Computed values

Within transition-state theory on rev-vdW-DF2//r2SCAN+rVV10, the reaction C6H5S* + H2 → PhSH + H* at a full inhibitor layer of benzenethiol (bound by PhSH → C6H5S* + ½ H2; 2.0 per nm²) on clean W(110) (surface cell area 1.48 nm², p = 10 Pa) (remark: r2SCAN+rVV10 missed its lab check on layers' densities and losses; a lower path may exist; the products lie above the transition state) is found to have an Arrhenius E$_{a}$ of the reaction from the adsorbed state at 250 °C of 0.97 eV, a log10 of the rate constant from the adsorbed state in s⁻¹ at 250 °C of 0.7 and a log10 of the reaction probability per surface collision at 250 °C of -31.4.
Within transition-state theory on HSE06-D3(BJ)//r2SCAN+rVV10, the reaction CCTBA → Co2(CO)5(C6H10)* + CO (CCTBA = dicobalt hexacarbonyl tert-butylacetylene) at a full inhibitor layer of (dimethylamino)trimethylsilane (bound by SiMe3(NMe2) + H* → SiC3H9* + C2H7N; 2.8 per nm²), less one molecule per cell, on amorphous SiO2 with 4.1 OH per nm² (1.45 nm² cell, gas at 10 Pa) (remark: not checked against measurements; from a constrained structure, not a true saddle; its electronic state is in doubt; one patch of a glass that a learned potential made; the slab has a lower form; with estimated vibrations) is found to have a common logarithm of the net per-site reaction rate in s⁻¹ at 150 °C, competition from other reactions ignored of -8.1, a common logarithm of the net per-site reaction rate in s⁻¹ at 250 °C, competition from other reactions ignored of -6.6 and a common logarithm of the net per-site reaction rate in s⁻¹ at 350 °C, competition from other reactions ignored of -5.6.
The reaction O-H* + Ru(acac)3 → O-Ru(acac)2* + Hacac (Ru(acac)3 = tris(acetylacetonato)ruthenium) on amorphous HfO$_{2}$ with 6.7 OH/nm² (2.39 nm² supercell) was studied in HSE06-D3(BJ)//r2SCAN+rVV10 (remark: r2SCAN+rVV10 missed its lab check on barriers; one patch of a glass that a learned potential made), where its activation barrier from the adsorbed state equals 1.51 eV and its energy of the transition state with respect to the separated reactants equals -0.34 eV.
Within transition-state theory on r2SCAN+rVV10, the reaction C8H20NSi* → CH2* + C7H18NSi* at a full inhibitor layer of (tert-butyl)(dimethylamino)dimethylsilane (bound by SiMe2(tBu)(NMe2) → SiC8H20N* + ½ H2; 1.9 per nm²) on clean Ru(0001) (1.57 nm² supercell) (remark: this method missed its lab check on layers' densities and losses; other bonds change too; with estimated vibrations) is found to have an Arrhenius E$_{a}$ of the forward reaction at 250 °C of 0.50 eV, a log10 of the forward pre-exponential factor (in s⁻¹) at 250 °C of 13.0, a 250 °C rate constant in the forward direction, as log10(k/s⁻¹) of 8.2 and a log10(forward TOF / s⁻¹) at 250 °C, without the back reaction of 8.2.